Calculated properties

formula, symmetry, functional, Rh spin magnetic moment ms [Bohr magnetons]
pyrite-type rhodium diselenide, "Pa-3, no. 205", DFT-PBE, 0.00
CsCl-type YRh, -, vdW-DF-cx, 0.00